Simulation summary

1. PtBa2As2 [C2/m]: vdW-DF3-opt1 mean density of states in a window of roughly ±0.2 eV centred on EF 0.433 states/eV per atom
2. Cu3Zr (0001) [P63/mmc], 10.4 Å thick: hybrid DFT (HSE06) mean density of states in a window of roughly ±0.2 eV centred on EF 0.607 states/eV per atom
3. SnTa2HfSe8 [P2/m], isolated sheet, 1-layer: rVV10 mean density of states in a window of roughly ±0.2 eV centred on EF 0.210 states/eV per atom
4. Mg4PtPdGe2 [P-6m2], (11-20) surface, 10.9 Å film: r2SCAN+SOC (remark: doubtful) mean density of states in a window of roughly ±0.2 eV centred on EF 0.199 states/eV per atom
5. GaPd2Sc (10-10) [P63/mmc], 7.4 Å thick: DFT (r2SCAN) mean density of states in a window of roughly ±0.2 eV centred on EF 0.635 states/eV per atom
6. fcc RuH: DFT (LDA) mean density of states in a window of roughly ±0.2 eV centred on EF 0.571 states/eV per atom, mean Fermi velocity ⟨vF⟩ 6.043 10⁵ m/s
7. AlPt2Y3Mg3 (10-10) [P-62m], 19.3 Å thick: HISS+SOC (remark: doubtful) mean density of states in a window of roughly ±0.2 eV centred on EF 0.555 states/eV per atom
8. AlAu6Pd2 (100) [C2/m], 14.1 Å thick: DFT (PBEsol) mean density of states in a window of roughly ±0.2 eV centred on EF 0.331 states/eV per atom
9. Sc4RuCo [I422], (100) surface, 6.3 Å film: r2SCAN+rVV10 mean density of states in a window of roughly ±0.2 eV centred on EF 0.917 states/eV per atom
10. Ba4AsP (101) [P4/mmm], 4.4 Å thick: WC mean density of states in a window of roughly ±0.2 eV centred on EF 1.643 states/eV per atom
11. TiCo2Al2 [I4mm], (100) surface, 11.2 Å film: DFT (r2SCAN) mean density of states in a window of roughly ±0.2 eV centred on EF 0.436 states/eV per atom, degree of spin polarisation around EF 33.35 %, maximum atom-resolved spin moment 1.744 μB
12. NiGeP3 (010) [Cc], 5.3 Å thick: HISS mean density of states in a window of roughly ±0.2 eV centred on EF 0.380 states/eV per atom
13. NiMoTiHf (110) [F-43m], 4.4 Å thick: DFT (PBEsol) mean density of states in a window of roughly ±0.2 eV centred on EF 0.835 states/eV per atom
14. Ta3Cu2Al3 [P3m1], (11-20) surface, 10.9 Å film: hybrid DFT (HSE06) mean density of states in a window of roughly ±0.2 eV centred on EF 0.358 states/eV per atom
15. Sr6PtBi2 [P-62m], (10-10) surface, 7.6 Å film: DFT (r2SCAN) mean density of states in a window of roughly ±0.2 eV centred on EF 0.611 states/eV per atom
16. GaZrSe [P4/nmm]: r2SCAN+rVV10 mean density of states in a window of roughly ±0.2 eV centred on EF 0.473 states/eV per atom
17. Ag3La5 [P4/mmm]: HSEsol mean density of states in a window of roughly ±0.2 eV centred on EF 0.939 states/eV per atom
18. Nb8V2Mo [C2/m], (110) surface, 8.7 Å film: hybrid DFT (HSE06) mean density of states in a window of roughly ±0.2 eV centred on EF 0.888 states/eV per atom
19. AlYMg (10-10) [P63/mmc], 13.1 Å thick: SOGGA mean density of states in a window of roughly ±0.2 eV centred on EF 0.810 states/eV per atom
20. ScCoBN [P4/nmm], (100) surface, 4.9 Å film: DFT (LDA) mean density of states in a window of roughly ±0.2 eV centred on EF 0.745 states/eV per atom
21. Ni2CoIrSc4 (11-20) [R-3m], 11.1 Å thick: DFT (PBEsol) mean density of states in a window of roughly ±0.2 eV centred on EF 0.608 states/eV per atom
22. rock-salt TaC [Fm-3m], (001) surface, 6.7 Å film: DFT (LDA) mean density of states in a window of roughly ±0.2 eV centred on EF 0.343 states/eV per atom
23. TiMoC [I41md], (110) surface, 7.5 Å film: DFT (r2SCAN) mean density of states in a window of roughly ±0.2 eV centred on EF 0.577 states/eV per atom
24. Hf2PSe2 [R-3m], isolated sheet, 2 layers thick: optB86b-vdW mean density of states in a window of roughly ±0.2 eV centred on EF 0.315 states/eV per atom